{"formula": "aqueous-phase reaction of HF with Si(SiH3)F2-SiH3 (Si cluster model) that breaks the Si-Si bond", "case": "with 6 extra explicit water molecules and 1 M etchant, via an associative route", "xc": "ωB97M-V/SMD//B3LYP-D4", "remark": "this method missed its lab check; the change with temperature is unreliable; B3LYP-D4 and ωB97M-V disagree, so the saddle may be misplaced", "effective activation Gibbs energy at 80 °C (maximum rise above the lowest preceding minimum, reactants included) [kJ mol⁻¹]": 84.1, "decadic logarithm of the Eyring–Polanyi rate per bond in s⁻¹ at 80 °C with etchant at 1 mol dm⁻³": 0.4}
{"formula": "the aqueous cleavage of the Ge-O bond of GeH2(GeH3)-OH (a cluster model of germanium) by HF with H3O⁺", "case": "3 further explicit waters, etchant at 1 mol/L, its parts already together, associative path", "xc": "ωB97M-V/SMD//B3LYP-D4", "remark": "this method missed its lab check; the change with temperature is unreliable; rough, as its top isn't a saddle", "effective activation Gibbs energy at 80 °C (maximum rise above the lowest preceding minimum, reactants included) [kJ mol⁻¹]": 23.8, "log10 of the per-bond transition state theory rate in s⁻¹ at 80 °C with 1 M preformed etchant complex": 9.3}
{"formula": "cleavage of the Ge-H bond in Ge(GeH3)3-H (Ge cluster model) by aqueous OH⁻", "case": "direct reaction in 1 M etchant without forming an adduct, 3 extra explicit solvent waters", "xc": "ωB97M-V/SMD//B3LYP-D4", "remark": "this method missed its lab check; the change with temperature is unreliable; rough, as its top isn't a saddle; ωB97M-V's barriers for Ge and SiGe are far above those from measured etch rates", "effective activation Gibbs energy at 80 °C (maximum rise above the lowest preceding minimum, reactants included) [kJ mol⁻¹]": 138.0, "decadic logarithm of the Eyring–Polanyi rate per bond in s⁻¹ at 80 °C with etchant at 1 mol dm⁻³": -7.5}
{"formula": "rupture of the Si–N linkage of Si(NH2)F2–NH2 (a molecular model of silicon nitride) by HF and H3O⁺ acting together in water", "case": "associative reaction path, 1 M etchant as a preformed complex, 3 added explicit waters", "xc": "ωB97M-V/SMD//B3LYP-D4", "remark": "this method missed its lab check; the change with temperature is unreliable; ωB97M-V's Si-N barriers are far below those from measured etch rates", "effective activation Gibbs energy at 80 °C (maximum rise above the lowest preceding minimum, reactants included) [kJ mol⁻¹]": 76.6, "log10 of the per-bond transition state theory rate in s⁻¹ at 80 °C with 1 M preformed etchant complex": 1.5}
{"formula": "the aqueous cleavage of the Si-C bond of Si(OH)3-CH(SiH3)2 (a cluster model of SiC or SiCO) by OH⁻", "case": "3 further explicit waters, etchant at 1 mol/L, associative path", "xc": "ωB97M-V/SMD//B3LYP-D4", "remark": "this method missed its lab check; the change with temperature is unreliable", "effective activation Gibbs energy at 80 °C (maximum rise above the lowest preceding minimum, reactants included) [kJ mol⁻¹]": 75.4, "decadic logarithm of the Eyring–Polanyi rate per bond in s⁻¹ at 80 °C with etchant at 1 mol dm⁻³": 1.7}
{"formula": "the aqueous cleavage of the Si-O bond of SiF3-OGe(OH)3 (a cluster model of SiGe's oxide) by F⁻", "case": "3 further explicit waters, etchant at 1 mol/L, associative path", "xc": "ωB97M-V/SMD//B3LYP-D4", "remark": "this method missed its lab check; the change with temperature is unreliable", "effective activation Gibbs energy at 80 °C (maximum rise above the lowest preceding minimum, reactants included) [kJ mol⁻¹]": 43.0, "decadic logarithm of the Eyring–Polanyi rate per bond in s⁻¹ at 80 °C with etchant at 1 mol dm⁻³": 6.5}
{"formula": "Si–H bond-breaking reaction of Si(SiH3)(SnH3)(OH)–H, a cluster model for SiGeSn, with OH⁻(aq)", "case": "with 3 extra explicit water molecules and 1 M etchant, via an associative route", "xc": "ωB97M-V/SMD//B3LYP-D4", "remark": "this method missed its lab check; the change with temperature is unreliable", "effective activation Gibbs energy at 80 °C (maximum rise above the lowest preceding minimum, reactants included) [kJ mol⁻¹]": 57.0, "decadic logarithm of the Eyring–Polanyi rate per bond in s⁻¹ at 80 °C with etchant at 1 mol dm⁻³": 4.4}
{"formula": "aqueous cleavage of the Si-H bond of SiH(SiH3)2-H (a cluster model of silicon) by F⁻ with NH4⁺", "case": "associative reaction path, 1 M etchant as a preformed complex, 3 added explicit waters", "xc": "ωB97M-V/SMD//B3LYP-D4", "remark": "this method missed its lab check; the change with temperature is unreliable", "effective activation Gibbs energy at 80 °C (maximum rise above the lowest preceding minimum, reactants included) [kJ mol⁻¹]": 109.1, "log10 of the per-bond transition state theory rate in s⁻¹ at 80 °C with 1 M preformed etchant complex": -3.3}
{"formula": "aqueous oxidation of the Si-Si bond of Si(OSiH3)(SiH3)2-SiH3 (a cluster model of silicon under its native oxide) by HO2⁻", "case": "3 extra explicit H2O, [etchant] = 1 M, multistep oxidation pathway", "xc": "ωB97M-V/SMD//B3LYP-D4", "remark": "this method missed its lab check; the change with temperature is unreliable; rough, as its top isn't a saddle", "effective activation Gibbs energy at 80 °C (maximum rise above the lowest preceding minimum, reactants included) [kJ mol⁻¹]": 31.2, "decadic logarithm of the Eyring–Polanyi rate per bond in s⁻¹ at 80 °C with etchant at 1 mol dm⁻³": 8.3}
{"formula": "the aqueous cleavage of the In-Sb bond of In(OH)2(H2O)-SbH2 (a cluster model of InSb) by H3PO4", "case": "3 further explicit waters, etchant at 1 mol/L, a path on which the metal first binds the new group", "xc": "ωB97M-V/SMD//B3LYP-D4", "remark": "this method missed its lab check; the change with temperature is unreliable; the metal has fewer neighbors than in many solids, so may react far more easily than its film; the metal may hold too few waters; ωB97M-V's barriers on metals are below measured ones", "effective activation Gibbs energy at 80 °C (maximum rise above the lowest preceding minimum, reactants included) [kJ mol⁻¹]": 121.7, "decadic logarithm of the Eyring–Polanyi rate per bond in s⁻¹ at 80 °C with etchant at 1 mol dm⁻³": -5.1, "effective activation Gibbs energy at 160 °C (maximum rise above the lowest preceding minimum, reactants included) [kJ mol⁻¹]": 122.4, "decadic logarithm of the Eyring–Polanyi rate per bond in s⁻¹ at 160 °C with etchant at 1 mol dm⁻³": -1.8}
{"formula": "the aqueous oxidation of the Si-Si bond of SiH2(OH)-Si(SiH3)2GeH3 (a cluster model of SiGe) by HO2⁻", "case": "3 further explicit waters, etchant at 1 mol/L, multistep oxidation", "xc": "ωB97M-V/SMD//B3LYP-D4", "remark": "this method missed its lab check; the change with temperature is unreliable", "effective activation Gibbs energy at 80 °C (maximum rise above the lowest preceding minimum, reactants included) [kJ mol⁻¹]": 27.2, "decadic logarithm of the Eyring–Polanyi rate per bond in s⁻¹ at 80 °C with etchant at 1 mol dm⁻³": 8.8}
{"formula": "aqueous cleavage of the Si-H bond of Si(AsH2)(SiH3)(OH)-H (a cluster model of silicon with arsenic) by OH⁻", "case": "with 3 extra explicit water molecules and 1 M etchant, via an associative route", "xc": "ωB97M-V/SMD//B3LYP-D4", "remark": "this method missed its lab check; the change with temperature is unreliable", "effective activation Gibbs energy at 80 °C (maximum rise above the lowest preceding minimum, reactants included) [kJ mol⁻¹]": 59.1, "decadic logarithm of the Eyring–Polanyi rate per bond in s⁻¹ at 80 °C with etchant at 1 mol dm⁻³": 4.1}